Simulation summary

Formula & Space group & System & Functional & Remark & Result \\
\hline
a single Ti adatom at a close-packed step of Cu(100) & - & - & r²SCAN+rVV10 & this method missed its lab check on metal adatoms & adsorption energy at the base of the step, with respect to an isolated atom (negative means binding) -4.117 eV \\
Ta$_{2}$P & Pnnm, no. 58 & - & rev-vdW-DF2 & - & minimum P-P distance 3.325 Å; closest P-Ta contact 2.488 Å; minimum Ta-Ta distance 2.870 Å \\
gaseous Cu(hfac)2 & - & hfac: hexafluoroacetylacetonato & ωB97M-V//PBE0-D3(BJ) & - & electronic ground-state spin multiplicity 2 \\
Mo(110) surface reaction cyclo[CH$_{2}$CH$_{2}$CH$_{2}$CHCHCH]* → 1,3-cyclohexadiene* + H* & - & chd: 1,3-cyclohexadiene & rev-vdW-DF2 & not checked against measurements & ΔE of reaction with adsorbates at infinite separation -0.47 eV \\
clean TiN(100) surface & - & reaction AlHMe2 → C2H6Al* + H* (by C-H scission, with the H going to the surface's N; AlHMe2 = hydridodimethylaluminium), A = 1.16 nm² per cell & rev-vdW-DF2//r²SCAN+rVV10 & r2SCAN+rVV10 missed its lab check on barriers & E$_{a}$ from the adsorbed state 1.51 eV; apparent activation energy relative to the separated reactants -0.71 eV \\
Al5Mo & R-3c & Al vacancy & PBEsol + transition-state theory with r²SCAN vibrations & the same calculation in r2SCAN missed its lab check on diffusion in compounds & log10 D$_{defect}$ (cm²/s) at 300 °C, in-plane (⊥ c) -6.4 \\
interstitial H in amorphous In2O3 & - & charge -1, as a hydroxyl whose O is bonded to In at 2.15 Å, In at 2.20 Å, In at 2.29 Å, with the next O 1.97 Å from H & r2SCAN & a learned potential made the glass; this method's wavenumbers just missed their lab check & harmonic O–H stretch wavenumber 3446 cm^-1; d_O-H 0.978 Å; q$_{Bader}$(H) 0.60 e \\
gaseous IrCl2Br & - & name: bromodichloroiridium & B2GP-PLYP-D3(BJ)//ωB97X-D3(BJ) & - & singlet–triplet splitting ΔE$_{ST}$ (singlet minus triplet, no ZPE) 0.24 eV; E$_{el}$(quintet) − E$_{el}$(triplet) 0.52 eV \\
Σ3 (11 11 $\bar{4}$)//(1 1 16) asymmetric tilt boundary about [1$\bar{1}$0] in body-centered cubic tungsten & - & - & LAK + Landauer transport & the same calculation in r2SCAN missed its lab check & specific resistance 2.04 fΩ m²; mean reflection coefficient for electrons arriving from the (11 11 $\bar{4}$) grain 58.7 %; mean reflection coefficient for electrons arriving from the (1 1 16) grain 61.9 %; Landauer conductance per unit area 0.2962 ×10¹⁵ S/m² \\
reaction RhCp(CO)2(g) + 17/14 Al(CH3)3(g) + 1/2 H2(g) → RhAl(s) + 3/14 Al(CH3)2Cp(g) + CpH(g) + 2 CO(g) + 15/7 CH4(g) & - & - & optB88-vdW//rev-vdW-DF2 & this method missed its lab check, putting depositions too far uphill & reaction energy (electronic) -1.63 eV; ΔG$_{rxn}$ (200 °C, each gas at 1 bar) -2.97 eV; ΔG$_{rxn}$ (300 °C, each gas at 1 bar) -3.24 eV; ΔG$_{rxn}$ (400 °C, each gas at 1 bar) -3.51 eV \\
isolated neutral K–Au atom pair & - & lowest electronic state located, positive if the negative end points away from Au & scalar-relativistic r²SCAN & - & dipole moment function μ(R) at R = 0.3 Å 3.43 D; dipole moment function μ(R) at R = 0.35 Å 3.31 D; dipole moment function μ(R) at R = 0.4 Å 2.88 D; dipole moment function μ(R) at R = 0.45 Å 0.87 D; dipole moment function μ(R) at R = 0.5 Å -1.15 D; dipole moment function μ(R) at R = 0.6 Å -1.95 D \\
Ru (0001), bare & - & reaction Ru(C6H6)(chd) → Ru(chd)* + C6H6* (Ru(C6H6)(chd) = (benzene)(1,3-cyclohexadiene)ruthenium) at a full inhibitor layer of aniline (bound by aniline → C6H6N* + ½ H2; 1.9 per nm²), A = 1.57 nm² per cell & optB88-vdW//r²SCAN+rVV10 & not checked against measurements; from a constrained structure, not a true saddle; the inhibitors move aside, over an unknown barrier; the top may be a constrained point on the way into the layer & apparent activation energy relative to the separated reactants 0.25 eV; TS energy on the inhibited surface relative to that on the uninhibited surface, each at its best site 2.64 eV \\
SiBr$_{3}$I* dissociation to SiBr$_{3}$* + I* over the hexagonal MoSi$_{2}$(10$\bar{1}$1) surface with Si termination & - & - & rev-vdW-DF2 & not checked against measurements; the surface itself rearranges & ΔE of reaction with adsorbates at infinite separation -1.22 eV \\
(001) superlattice composed of the perovskites SrTiO$_{3}$ and BaZrO$_{3}$ & - & layers alternately 1 and 1 cation planes thick, stress-free, Pc space group & r²SCAN+rVV10 & not checked against measurements & O contribution to the valence band maximum 0.99; CBM Ti fraction 0.85; CBM O fraction 0.12 \\
isolated neutral He–Lu atom pair & - & lowest electronic state identified & scalar-relativistic r²SCAN & - & highest occupied one-electron energy level at an internuclear separation of 1.4 Å -3.09 eV; highest occupied one-electron energy level at an internuclear separation of 1.5 Å -3.04 eV; highest occupied one-electron energy level at an internuclear separation of 1.6 Å -3.00 eV; highest occupied one-electron energy level at an internuclear separation of 1.8 Å -2.91 eV; highest occupied one-electron energy level at an internuclear separation of 2 Å -2.83 eV; highest occupied one-electron energy level at an internuclear separation of 2.2 Å -2.75 eV \\
reaction of the silicon oxynitride model cluster Si(OSiH$_{3}$)$_{2}$(NH$_{2}$)-OSiH$_{3}$ with HF in water to break the Si–O bond & - & associative attack at 1 molar etchant, with 3 more water molecules included explicitly & ωB97M-V/SMD//B3LYP-D4 & this method missed its lab check & electronic energy of INT3 (adduct) relative to the separated reactants -79.0 kJ mol⁻¹; electronic energy of INT4 (adduct) relative to the separated reactants -78.8 kJ mol⁻¹; E$_{el}$(product complex) − E$_{el}$(separated reactants) -102.5 kJ mol⁻¹ \\
the third transition state in the aqueous cleavage of the Si-N bond of Si(OH)3-NHSi(OH)3 (a cluster model of silicon nitride) by F⁻ & - & 3 further explicit waters, etchant at 1 mol/L, associative path; at this point: Si-N breaks and H transfer & B3LYP-D4/C-PCM & - & Si(central)–N(leaving) bond length 2.718 Å; magnitude of the unstable-mode frequency 103 cm^-1 \\
aqueous cleavage of the Si-O bond of SiF-O at a corner of the cage Si4O6, whose other corners bear H (a cluster model of SiO2) by HF with H3O⁺ & - & microsolvated by 3 additional H2O, c(preassociated etchant) = 1 mol/L, associative path & ωB97M-V/SMD//B3LYP-D4 & this method missed its lab check; the change with temperature is unreliable & effective activation Gibbs energy at 80 °C (maximum rise above the lowest preceding minimum, reactants included) 58.7 kJ mol⁻¹; common logarithm of the transition-state theory (TST) rate per bond per second with 1 molar pre-associated etchant at 80 °C 4.2 \\
zinc-blende-type Ga$_{0.75}$Sc$_{0.25}$N alloyed with Lu at a cation fraction of 12.5% & - & 0 GPa, Ga$_{30}$Sc$_{12}$Lu$_{6}$N$_{48}$ quasirandom supercell, single configuration & PBEsol & not checked against measurements & lattice parameter a 4.658 Å \\
amorphous InGaZnO4 of low density (5.24 g/cm³) & - & O atom (bonded to 2 Ga and 1 Zn; 3.78 Å from the defect) at interstitial H (charge +1; as a hydroxyl; nearest metals In at 2.6 Å, In at 2.7 Å, Ga at 3.0 Å, Ga at 3.1 Å and Zn at 3.1 Å) & r2SCAN & such values missed their lab check; a learned potential made the glass & NQCC C_Q for ¹⁷O 5.30 MHz; EFG asymmetry parameter η 0.30 \\
isolated neutral B–Ca atom pair & - & lowest-energy electronic solution found, head-on encounter, energy as E$_{CM}$ & scalar-relativistic MP2 & not checked against measurements & turning-point distance for a collision energy of 1000 eV 0.3022 Å; turning-point distance for a collision energy of 3000 eV 0.1758 Å \\
gas-phase dissociative ionization e⁻ + nPrCHO → CH2CHO⁺ (rearranged) + C2H5 + 2 e⁻ & - & parent molecule: butanal & B2GP-PLYP-D3(BJ)//ωB97X-D3(BJ) & this method's mean absolute error is over its lab check's limit & 0 K thermochemical threshold energy 12.49 eV \\
NiCl$_{2}$(10$\bar{1}$4) & - & ligand transfer Cl* + HCOOH → HCOO* + HCl, which hands HCOO to a top Ni atom (originally bonded to 5 Cl), surface area of 1.44 nm² per cell & ωB97M-V//r²SCAN+rVV10 & r2SCAN+rVV10 missed its lab check on barriers; a lower path may exist & intrinsic activation energy (relative to the adsorbed reactant) 1.08 eV; E$_{TS}$ relative to the separated reactants 0.11 eV; reverse barrier from the adsorbed products 0.05 eV; overall activation energy with desorption included, taken as the largest climb from any state to a later one 1.32 eV \\
MgCu2-type Al$_{2}$Sr & Fd$\bar{3}$m, no. 227 & r²SCAN geometry & r2SCAN & - & G/A (ballistic) across (001) 0.583 ×10¹⁵ S/m²; G/A (ballistic) across (110) 0.559 ×10¹⁵ S/m²; G/A (ballistic) across (111) 0.543 ×10¹⁵ S/m² \\
gaseous Zr(C12H20N)(C7H7) (C12H20N has SMILES CC(C)(C)c1ccc(C(C)(C)C)[n-]1, C7H7 has SMILES C1=CC=C[CH-]C=C1) & - & from the crystal with space group P21/c, 4 formula units per primitive cell & r²SCAN on an unrelaxed geometry taken from a crystal & - & energy of the S = 1 state relative to the S = 0 state 190 kJ/mol \\
amorphous SiO$_{2}$ with 4.1×10¹⁴ OH/cm² & - & reaction toluidine → C7H8N* + H* (by N-H scission, opening one of the surface's Si-O bonds; toluidine = p-toluidine), A = 1.45 nm² per cell & r²SCAN+rVV10 & this method missed its lab check on barriers; one patch of a glass that a learned potential made; the slab has a lower form & E$_{a}$ from the adsorbed state 1.46 eV; apparent activation energy relative to the separated reactants 0.31 eV \\
gaseous ScCl2Br & - & name: bromodichloroscandium & ωB97M-V//ωB97X-D3(BJ) & - & Br 4p contribution to the orbital from which the electron is removed in vertical ionisation 84 %; Cl 3p contribution to the orbital from which the electron is removed in vertical ionisation 13 %; r$_{rms}$ of the orbital vacated on vertical ionisation 1.8 Å \\
hafnium-doped wurtzite Al$_{0.75}$Sc$_{0.25}$N (6.25% of the cation sites) with 2.08% compensating cation vacancies & - & 0 GPa, Al$_{32}$Sc$_{12}$Hf$_{3}$N$_{48}$ quasirandom supercell, single configuration & HSE06 & not checked against measurements & lattice parameter a 3.276 Å; cell parameter c 4.923 Å \\
protolytic cleavage of a ligand from ScCl$_{3}$ by CH$_{3}$CH(CH$_{3}$)OH yielding Sc(CH$_{3}$CH(CH$_{3}$)O)Cl$_{2}$ and HCl in the gas phase & - & - & ωB97M-V//ωB97X-D3(BJ) & this method missed its lab check on transition metals' reaction enthalpies & H(products) − H(reactants) at 298 K 6.9 kJ mol⁻¹; Gibbs free energy of reaction at 100 °C and 1 bar 13.3 kJ mol⁻¹; Gibbs free energy of reaction at 200 °C and 1 bar 15.7 kJ mol⁻¹; Gibbs free energy of reaction at 300 °C and 1 bar 18.1 kJ mol⁻¹; Gibbs free energy of reaction at 400 °C and 1 bar 20.4 kJ mol⁻¹ \\
SrTiO$_{3}$ (perovskite) & - & (110) film at -2% biaxial strain, space group Imma, pseudocubic axes a ≤ b, single domain at 0 K and fixed strain & LDA & the same calculation in r2SCAN+rVV10 missed its lab check; functionals disagree over twofold along one direction; functionals disagree on whether it's polar; omits the quantum motion that keeps real SrTiO3 non-polar & average static permittivity ⟨ε$_{s}$⟩ 317; static k value in the film thickness direction 425; ε$_{s}$ along a 420; total (electronic + ionic) dielectric constant along b 431; static permittivity ε$_{c}$ 101 \\
Pt2Al3 & P-3m1 & 0.2 at.% excess Pt & RPBE + dilute-defect thermodynamics & the same calculation in r2SCAN missed its lab check on diffusion in compounds & E$_{a}$,eff for V_Al-mediated diffusion along [001] at 300 °C (formation + migration) 1.68 eV; E$_{a}$,eff for Al_i-mediated diffusion along [001] at 300 °C (formation + migration) 2.82 eV \\
zinc-blende SiGe & - & pair made of interstitial O and B incorporated on the Si sublattice ($\mathrm{O_{i}}$–$\mathrm{B_{Si}}$), an ordered alloy, charge -1, atom: B with 4 Ge at 2.09 to 2.15 Å, part of the defect & r²SCAN ΔSCF & such values missed their lab check, which had only other elements; one k-point can split like atoms by about 0.3 eV & B 1s core-level shift with respect to B_Ge in the -1 charge state 0.33 eV; B 1s initial-state CLS vs. B_Ge (q = -1) 0.51 eV; final-state contribution to the B 1s core-level shift relative to B on the Ge site in charge state -1 -0.18 eV \\